Calculated properties

HISS gives GaRh3Y2Ge4 (No. 115) an electronic density of states near the Fermi level (within about 0.4 eV) of 0.346 states/eV per atom.

r2SCAN meta-GGA gives a Ni_Pt center in Al3Pd3PtSi (No. 146) (on 1 of 4 sublattice sites) an electronic density of states near the Fermi level (within about 0.4 eV) of 0.238 states/eV per atom.

r2SCAN meta-GGA predicts that Ir substituting for Os in CsK2OsO4 (I-4m2) (1 in 4) has a lattice parameter a of 6.435 Å, a unit-cell edge length c of 7.675 Å, an average distance from the impurity site to the 4 nearest atoms of 1.879 Å and a relative change in mean atomic volume of -0.013 %.

DFT-LDA predicts that Cd3MgTe4 (No. 215) has a hole effective mass (harmonic mean over directions) of 0.204 m_e.

GGA-PBEsol predicts that a Sn_Bi center in Bi2Sr3 (No. 167) (on 1 of 12 sublattice sites) has a total magnetization of the cell of 1 μB and a largest local magnetic moment (spin contribution) of 0.318 μB.

N12 predicts that a (11-20) slab of HgCd4S4Se (No. 160) (8.3 Å slab) has a theoretical minimum direct energy gap of 1.550 eV.

HSE06 hybrid DFT predicts that a (0 1 0) slab of K2HOBr (No. 11) (4.2 Å slab) has a z_max − z_min of the slab's atomic positions of 3.222 Å and a min. internuclear distance of 0.956 Å.

r2SCAN meta-GGA predicts that a (1 0 0) slab of Rh4Cr3 (No. 139) (6.6 Å slab) (remark: doubtful: the cells may be in different spin or electronic states, so their differences needn't come from the stated change) has a vacuum work function of 4.18 eV.

r2SCAN meta-GGA predicts that Pb substituting for Al in Pd3Ag2Al (C2/m) (1 in 6) has a lattice parameter a of 4.232 Å, a lattice parameter b of 12.69 Å, a unit-cell edge length c of 7.025 Å, an average distance from the impurity site to the 12 nearest atoms of 2.851 Å and a relative change in mean atomic volume of 2.011 %.

HSE06 hybrid DFT gives a (1 0 0) slab of Rh2EuGe2 (No. 139) (6.2 Å slab) a magnetization M of 1.37 Bohr magnetons per atom.

HSE06 hybrid DFT gives a (0 1 0) slab of MoCaBa2O6 (No. 12) (8.8 Å slab) a CBM depth below vacuum of 2.87 eV.

PET-OMat-S (machine-learned potential) predicts that VCaRbI2Cl4 (No. 5) has a shear sound speed (polycrystalline) of 1.271 km/s and a θD^el of 128.4 K.

GGA-PBEsol predicts that Cu substituting for Pd (8-fold site) in Ti3Pd4 (R-3) (1 in 16) has an electronic density of states near the Fermi level (within about 0.4 eV) of 1.065 states/eV per atom.

r2SCAN-L gives AlCr2V3 (No. 123) an electronic density of states near the Fermi level (within about 0.4 eV) of 0.871 states/eV per atom.

r2SCAN meta-GGA predicts that Y4AsTe3 (Cmmm) has a lattice parameter a of 8.703 Å, a lattice parameter b of 12.20 Å and a unit-cell edge length c of 4.266 Å.

GGA-PBEsol predicts that a neutral Cu_i center in SnBaF6 (No. 225) (32-atom simulation cell) has a total magnetization of the cell of 1 μB and a largest local magnetic moment (spin contribution) of 0.474 μB.